Calculated properties

Within PBEsol+DMFT, cubic Ca6VO8 [Fm-3m] is found to have a largest lasting magnetic moment of any d shell in the paramagnetic regime of 0.995 μ_B and a largest instantaneous d-electron local moment of 1.523 μ_B.

tetragonal copper(II) aluminate (CuAl2O4) [I41/amd] was studied in PBEsol+DMFT, where its largest lasting magnetic moment of any d shell in the paramagnetic regime equals 0.946 μ_B and its largest instantaneous d-electron local moment equals 0.975 μ_B.

Within PBEsol+DMFT, oxygen-site chlorine (next to 1 Nb) in monoclinic Mg3Nb2O8 [C2/m] (1-in-16 replacement) is found to have a largest lasting magnetic moment of any d shell in the paramagnetic regime of 0.719 μ_B and a largest instantaneous d-electron local moment of 1.504 μ_B.

A neutral Sn vacancy in K2CoSnO4 [I-4] (32-atom cell) was studied in PBEsol+DMFT, where its largest lasting magnetic moment of any d shell in the paramagnetic regime equals 3.679 μ_B and its largest instantaneous d-electron local moment equals 3.718 μ_B.

The (110) surface of HfFePtAl [F-43m] (10.9 Å film) was studied in PBEsol+DMFT, where its largest lasting magnetic moment of any d shell in the paramagnetic regime equals 1.838 μ_B and its largest instantaneous d-electron local moment equals 2.317 μ_B.

The (10-10) face of trigonal Rb2LiCrI6 [P-3m1] (20.5 Å thick) was studied in PBEsol+DMFT, where its largest lasting magnetic moment of any d shell in the paramagnetic regime equals 3.377 μ_B and its largest instantaneous d-electron local moment equals 3.556 μ_B.

tetragonal Ca2MnIr4P3 [P-4m2] was studied in PBEsol+DMFT (remark: not the ground state), where its largest lasting magnetic moment of any d shell in the paramagnetic regime equals 3.344 μ_B and its largest instantaneous d-electron local moment equals 3.540 μ_B.

WRh2Al [P4/mmm] was studied in PBEsol+DMFT, where its largest lasting magnetic moment of any d shell in the paramagnetic regime equals 0.023 μ_B, its largest instantaneous d-electron local moment equals 1.197 μ_B and its mass enhancement factor equals 1.054.